According to HSE, Li2BaMg2Ga2 (space group R-3m) (remark: without LO-TO splitting) has a highest-frequency Γ mode without LO–TO splitting of 355 cm⁻¹. At the r²SCAN level, magnesium zinc oxide (Mg2Zn3O5) (space group No. 139) shows a calculated smallest direct gap of 3.558 eV. Measurements on Zn0.6Mg0.4O (alloy, wurtzite, P63mc) find an optical gap of 4.35 eV (film, 298 K, direct-gap plot, excitonic edge, barrier layer, optical transmittance). According to rev-vdW-DF2, 1T-palladium diselenide (uniaxial strain ε = +1% along [0001]) has a lowest zone-center optical phonon frequency (negative if imaginary) of 121.3 cm⁻¹. At the GGA-PBEsol level, GaAg3 intermetallic (space group No. 187) shows a density of states within about 0.2 eV of the Fermi energy of 0.218 states/eV per atom, a directionally averaged bare plasma frequency of 7.263 eV, an in-plane Drude plasma frequency of 7.082 eV, a Drude plasma energy ħω_p along the c axis of 7.612 eV, a ρ × λ (directional average) of 11.54 10⁻¹⁶ Ω m² and a ρ0λ within the basal plane of 11.33 10⁻¹⁶ Ω m². According to WC, NiAu3 intermetallic (space group No. 123) has a volume of 15.4 Å³/atom. At the r2SCAN+D3(BJ) level, TaPt2SSe5 (space group No. 156) (biaxially strained by +0.8% in the (0001) plane) (remark: without LO-TO splitting) shows a highest-frequency Γ mode without LO–TO splitting of 324 cm⁻¹. According to r²SCAN, Cd2PbS2Te (space group No. 119) has a formation energy from the elements of -0.57 eV per atom. At the GGA-PBEsol level, Pb4Se3Te (space group No. 47) shows a formation energy from the elements of -0.48 eV per atom. According to WC, Fe2Zn3 intermetallic (space group No. 164) has a magnetic moment per atom of 0.81 Bohr magnetons per atom. According to TPSSh, SnSi2 (space group C2/m) has a calculated smallest direct gap of 1.152 eV. At the evGW0@r2SCAN level, Ga5P4Sb (space group No. 160) (at 6 GPa) (remark: doubtful) shows a calculated smallest direct gap of 1.066 eV. At the HSE level, BaRuP (space group P4/nmm) (remark: without LO-TO splitting) shows a highest-frequency Γ mode without LO–TO splitting of 385 cm⁻¹. At the GGA-PBEsol level, KBaSeBr (space group P4/mmm) shows a static dielectric constant ε0 of 9.5. At the PET-OMat-S (machine-learned potential) level, TiIrCdAl intermetallic (space group No. 216) shows a lowest zone-center optical phonon frequency (negative if imaginary) of 92.29 cm⁻¹, an orientation-averaged phonon thermal conductivity at room temperature of 2.249 W/(m·K) and a direction-averaged lattice contribution to the thermal conductivity at room temperature with every element isotopically pure of 2.268 W/(m·K). At the HSE12 level, GaAl2BP4 (space group R3m) (on the lattice of GaAl2BAs4) shows a calculated smallest direct gap of 1.659 eV. According to SevenNet-l3i5 (machine-learned potential), SrMg4 intermetallic (space group No. 87) has a formation energy from the elements of 0.00 eV per atom. At the SCAN+rVV10 level, HfNb intermetallic (space group No. 11) shows a calculated bandgap energy of 0.00 eV. When HfNb (phase not stated) is measured, the band gap is 0 eV (a metal, no gap). According to PET-OMat-S (machine-learned potential), Sn2Ge2S3Se (space group No. 8) ((001) biaxial strain, ε∥ = +2%, ε⊥ = 0) has a lowest zone-center optical phonon frequency (negative if imaginary) of 49.04 cm⁻¹. According to vdW-DF2, PdV intermetallic (space group No. 221) has a magnetic moment per atom of 1.14 Bohr magnetons per atom. At the SevenNet-0 (machine-learned potential) level, AlGa3PAsSb2 (space group No. 6) shows a K0 of 51 GPa. According to HSE12s, FeCo4Ga3 intermetallic (space group No. 123) has a calculated bandgap energy of 0.00 eV. According to HSE, wurtzite BeO (space group P63mc) (+1.2% uniaxial strain along [1-100]) has a calculated bandgap energy of 9.43 eV. In experiments on unstrained BeO (wurtzite, P63mc), the band gap is 10.59 eV. At the HSE level, NaGaAs (space group C2/m) (at 3 GPa) shows an a of 9.634 Å, a lattice constant b of 3.924 Å, a lattice parameter c of 7.031 Å, a theoretical density of 4.257 g/cc, a mean NN distance of 2.612 Å and a shortest Na–X distance (X in the first shell) of 2.859 Å. At the Stillinger-Weber (force field) level, HgCd4Se4Te (space group No. 44) (remark: without LO-TO splitting) shows a highest-frequency Γ mode without LO–TO splitting of 253 cm⁻¹.